formula	symmetry	case	functional	remark	migration barrier for interstitial Cu along the easiest path [eV]
LuGaO$_{3}$ (lutetium gallium oxide)	R-3	ion: Cu, by: interstitial, directions: 1	r2SCAN (on a learned potential's structures, which DFT didn't relax again where its forces were small, with any size correction from that potential's own relaxations)	-	1.35
BaTiO$_{3}$ (BTO)	C222$_{1}$	ion: Cu, by: interstitial, directions: 1	r2SCAN (on a learned potential's structures, which DFT didn't relax again where its forces were small, with any size correction from that potential's own relaxations)	-	2.62
Gd$_{2}$Si$_{2}$O$_{7}$ (gadolinium pyrosilicate)	P-1	-	r2SCAN (on a learned potential's structures, which DFT didn't relax again where its forces were small, with any size correction from that potential's own relaxations)	-	1.29
Ba3W2O9	R-3c	ion: Cu, by: interstitial, directions: 1	r2SCAN (on a learned potential's structures, which DFT didn't relax again where its forces were small, with any size correction from that potential's own relaxations)	-	0.73
Ca2MoO5	C2	-	r2SCAN (on a learned potential's structures, which DFT didn't relax again where its forces were small, with any size correction from that potential's own relaxations)	-	0.92
Al$_{2}$Ge$_{3}$O$_{9}$	P-1	ion: Cu, by: interstitial, directions: 1	r2SCAN (on a learned potential's structures, which DFT didn't relax again where its forces were small, with any size correction from that potential's own relaxations)	-	0.66
Al$_{3}$VO$_{6}$ (aluminum vanadium oxide)	R3	ion: Cu, by: interstitial, directions: 1	SCAN (on a learned potential's structures, which DFT didn't relax again where its forces were small, with any size correction from that potential's own relaxations)	-	2.20
MnAl$_{3}$Cr$_{4}$O$_{12}$ (manganese aluminum chromium oxide)	P-1	ion: Cu, by: interstitial, directions: 1	r2SCAN+U (on a learned potential's structures, which DFT didn't relax again where its forces were small, with any size correction from that potential's own relaxations)	-	2.62
CaGeO$_{3}$ (calcium metagermanate)	R-3	ion: Cu, by: interstitial, directions: 1	r2SCAN (on a learned potential's structures, which DFT didn't relax again where its forces were small, with any size correction from that potential's own relaxations)	-	1.92
CrVO4-type indium(III) phosphate	Cmcm	ion: Cu, by: interstitial, directions: 1	r2SCAN (on a learned potential's structures, which DFT didn't relax again where its forces were small, with any size correction from that potential's own relaxations)	-	1.19
Ni$_{3}$V$_{2}$O$_{8}$ (nickel orthovanadate)	P2$_{1}$/c	-	r2SCAN+U (on a learned potential's structures, which DFT didn't relax again where its forces were small, with any size correction from that potential's own relaxations)	here with no correction for the supercell's size	2.73
NiGeO$_{3}$	R-3	ion: Cu, by: interstitial, directions: 1	r2SCAN (on a learned potential's structures, which DFT didn't relax again where its forces were small, with any size correction from that potential's own relaxations)	-	1.45